Within DFT-r2SCAN, PbTi(PO₄)₂ (C2/c) is found to have a second-order elastic constant C46 of 6.3 GPa. K2PbCr2O8 (R-3m) was studied in DFT-r2SCAN, where its B/G ratio equals 2.32, its longitudinal wave velocity equals 4.06 km s⁻¹, its speed of sound (transverse waves) equals 2.12 km s⁻¹, its mean acoustic wave velocity equals 2.38 km s⁻¹, its Debye temp. equals 287 K and its lower limit of lattice thermal conductivity equals 0.76 W/(m K). Within DFT-r2SCAN, NiPtCu₂ (C2/m) is found to have a ρλ figure of merit along the worst transport axis of 13.0 ×10⁻¹⁶ Ω m². TiCo2Pd (P4/mmm) was studied in DFT-r2SCAN, where its G equals 96.4 GPa, its modulus of elasticity in tension equals 245 GPa, its Poisson's coefficient ν equals 0.27, its mass per unit volume equals 8.79 g/cm³, its bulk modulus −V(∂P/∂V) equals 176 GPa and its Ranganathan–Ostoja-Starzewski anisotropy index equals 0.73. Within DFT-r2SCAN, Sr3OsN3 (P63/m) is found to have a n(Os 5d) per atom summed over filled states of 6.0, an occupied Os 5d band center relative to the valence band maximum of -4.62 eV, a n(N 2p) per atom summed over filled states of 4.4 and an occupied N 2p band center relative to the valence band maximum of -4.22 eV. Within r2SCAN+U, Sr₂CrNpO₆ (I4/m) is found to have a minimum chromium–oxygen bond distance d_min of 1.99 Å, a minimum neptunium–oxygen bond distance d_min of 2.10 Å and a minimum strontium–oxygen bond distance d_min of 2.62 Å. Within DFT-r2SCAN, YIr₃B (Pm-3m) is found to have a CIELAB lightness L* of 74, a CIELAB a* of -3, a CIELAB b* of -6 and a C* (CIELAB color) of 7. C14H12Br2CoO6 (C2/c) was studied in DFT-HSE06, where its calculated energy gap equals 2.88 eV.